Calculated properties

Calculations on Ca2ScHfBi4 (P2/m) with r2SCAN+rVV10 yield a Bader partial charge averaged over Ca sites of 1.39 e, a Bader partial charge averaged over Sc sites of 1.54 e, a Bader partial charge averaged over Hf sites of 1.57 e and a Bader partial charge averaged over Bi sites of -1.47 e. Calculations on CoCmO3 (#167) with r2SCAN+U yield a magnetic moment at the Co site of 0.09 μ_B and a magnetic moment at the O site of -0.03 μ_B. With r2SCAN+rVV10, we obtain for BaTe (P63/mmc) an electron effective mass m* of 0.52 m₀. With r²SCAN, we obtain for beta-dirubidium oxalate an electron DOS mass m_de of 1.6 m₀, an electron effective density of states (Nc) at 300 K of 5.2e+19 per cm³, an energy separation to the next conduction band of 0.03 eV, an effective mass (holes) of 6.2 m₀, a hole DOS mass m_dh of 8.7 m₀ and a N_v at 300 K of 6.4e+20 per cm³. Calculations on La4CoPt (C2/c) with r²SCAN yield a Bader partial charge averaged over La sites of 1.02 e, a Bader partial charge averaged over Co sites of -1.85 e and a Bader partial charge averaged over Pt sites of -2.25 e. With r²SCAN, we obtain for Ga2 Pt2 Sr1 Zr1 (#164) a stiffness coefficient c11 of 181 GPa, a stiffness coefficient c12 of 101 GPa, a stiffness coefficient c13 of 50.7 GPa, a stiffness coefficient c33 of 105 GPa, a stiffness coefficient c44 of 25.4 GPa and a stiffness coefficient c14 of 2.7 GPa. Calculations on Bi2 Ca3 Te6 (#166) with r2SCAN shifted to the HSE06 gap+SOC yield a refractive index for 589 nm light polarised normal to the c axis of 4.00 and a refractive index at 589 nm for light polarized along c of 4.25. Calculations on Ba3AgTa2O9 (C2/m) with r²SCAN yield a T_N of 18 K, a T_MFA of 26 K, a Curie-Weiss temperature θ_CW of -35 K and a magnon bandwidth W of 16 meV. Calculations on Ir1 S8 Sn3 (#12) with r2SCAN+rVV10 yield a stiffness coefficient c46 of 6.8 GPa. Calculations on C18H46Cl2N2O2Si2 (#2) with r2SCAN+rVV10 yield an electron DOS mass m_de of 1.5 m₀, an electron effective density of states (Nc) at 300 K of 4.5e+19 per cm³, an energy separation to the next conduction band of 0.29 eV, an effective mass (holes) of 18 m₀, a hole DOS mass m_dh of 9.8 m₀ and a N_v at 300 K of 7.6e+20 per cm³. Calculations on Au4 Ca1 Ga3 Sr2 (#115) with r²SCAN yield a formation enthalpy of -0.66 eV per atom. Calculations on the Mössbauer signal from 99Ru nuclei in Ba1 F6 Ru1 (#166) with r²SCAN yield an isomeric shift of ruthenium referred to Ru metal of -0.32 mm/s, a Ru quadrupole coupling constant of 1.91 mm/s, an EFG tensor eigenvalue V_zz for Ru of 24.7 ×10²¹ V/m² and an asymmetry parameter η of the Ru EFG tensor of 0.46. Calculations on BaHfAs2 (P63/mmc) with r2SCAN+rVV10 yield a stiffness coefficient c11 of 111 GPa, a stiffness coefficient c12 of 44.7 GPa, a stiffness coefficient c13 of 50.1 GPa, a stiffness coefficient c33 of 137 GPa and a stiffness coefficient c44 of 56.5 GPa. With r²SCAN, we obtain for Ca5 Mg4 (#139) a hyperbolic spectral bandwidth Δ(ħω) of 0.00 eV and a mean imaginary part of the interband dielectric function from 800 to 2500 nm of 43. Calculations on Cu2 Pd1 Zn6 (#189) with r²SCAN yield a shear elastic modulus of 30.6 GPa, a modulus of elasticity of 84.9 GPa, a Poisson ratio of 0.38, a crystallographic density D_x of 8.57 g cm⁻³, a K of 122 GPa and a universal anisotropy index (5G_V/G_R + K_V/K_R − 6) of 2.4. Calculations on Cr1 Pt6 Sn1 (#123) with r²SCAN yield a lightness in the CIE L*a*b* color space of 81, a redness (a*) of 3, a CIE b* of -3 and a CIELAB chroma C* of 4. Calculations on BaGe2Te4 (I4/m) with r2SCAN+rVV10 yield an E_F-referenced center of mass of the occupied Te 5s partial DOS of -11.41 eV, a n(Te 5p) per atom summed over filled states of 4.4 and an E_F-referenced center of mass of the occupied Te 5p partial DOS of -3.00 eV. Calculations on Co1 Ge1 Sm1 (#62) with r²SCAN (remark: metallic, and in good metals electrons carry most of the heat) yield a B/G of 1.32, a longitudinal elastic wave velocity (v_l) of 4.00 km s⁻¹, a speed of sound (transverse waves) of 2.45 km s⁻¹, a mean sound velocity v_m of 2.71 km s⁻¹, a characteristic Debye temperature Θ of 305 K and a κ_min of 0.71 W/m-K. With r²SCAN, we obtain for Au1 Pd3 Sb6 Te2 (#148) a formation enthalpy of -0.25 eV per atom. With r²SCAN, we obtain for Ag1 Pt2 S3 (#164) a bandgap pressure coefficient α_P of -36.4 meV/GPa, a calculated bandgap volume deformation potential α_V of 2.42 eV, a calculated volume deformation potential of the minimum direct band gap of 2.34 eV and a K of 66.3 GPa. With r²SCAN, we obtain for Ti3CS (Cmcm) a mean Ti Bader volume of 10.5 Å³, a mean C Bader volume of 13.4 Å³ and a mean S Bader volume of 19.5 Å³. Calculations on Ag2 F11 La1 (#72) with r²SCAN yield an electron DOS mass m_de of 10 m₀, an electron effective density of states (Nc) at 300 K of 8.4e+20 per cm³, an energy separation to the next conduction band of 0.00 eV, an effective mass (holes) of 5.5 m₀, a hole DOS mass m_dh of 8.1 m₀ and a N_v at 300 K of 5.8e+20 per cm³. With r²SCAN, we obtain for Mn12 Zr1 (#5) a shear elastic modulus of 65.0 GPa, a modulus of elasticity of 148 GPa, a Poisson ratio of 0.13, a crystallographic density D_x of 6.41 g cm⁻³, a K of 67.1 GPa and a universal anisotropy index (5G_V/G_R + K_V/K_R − 6) of 0.14. Calculations on H1 K1 S4 (#2) with r2SCAN+rVV10 shifted to the HSE06 gap yield an index of refraction at 21° to the b-axis for a wavelength of 589 nm of 1.83, a refractive index (589 nm, 39° from c) of 1.96 and a refractive index at 589 nm for light polarized at 50° to a of 2.50.